Calculated properties

Within r2SCAN, a H interstitial in zincblende aluminum phosphide (space group F-43m, no. 216) (defect charge of -1) is found to have an on-site force constant of H along the softest direction of 2.4 eV/Å², an on-site force constant of H along the intermediate principal axis of 3.2 eV/Å² and an on-site force constant of H along the stiffest direction of 3.8 eV/Å².
Within PBEsol, a H interstitial in sphalerite zinc telluride (defect charge of -1) (remark: rough, as an atom is too loosely held to be harmonic) is found to have an on-site force constant of H along the softest direction of 1.5 eV/Å², an on-site force constant of H along the intermediate principal axis of 4.3 eV/Å² and an on-site force constant of H along the stiffest direction of 6.3 eV/Å².